* Al4O11As2 (P-1, triclinic): r2SCAN+D4 calculated band gap 3.54 eV
* AgUS3 (Pnma): r2SCAN calculated Kane energy of the transition across the least direct gap 0.14 eV
* ordered Cs0.5K0.5AlO2 (Pca2_1, orthorhombic): r2SCAN magnetic moment 0.00 μB per atom
* Mg3N2 (10-10) (P6_3/mmc, hexagonal): r2SCAN surface energy 1.32 J/m²
* ReWB4 (P-6m2, hexagonal): r2SCAN density 12.32 g/cm³, energy above competing phases 18 meV/atom, cohesive energy 7.07 eV/atom, states at Fermi level 0.25 per eV per atom
* AlCo3O6 (R3, rhombohedral): HSE06 calculated band gap 3.84 eV
* TaTi3O8 (P-4m2, tetragonal): r2SCAN bulk modulus 185 GPa
* TaCaBaN3 (C2/c, monoclinic): r2SCAN density 6.24 g/cm³, energy above competing phases 47 meV/atom, cohesive energy 5.76 eV/atom